First-principles data

Within r2SCAN+D3(BJ), BFTe (Amm2, No. 38) is found to have a hole conductivity effective mass (directional harmonic mean) of 0.540 m₀.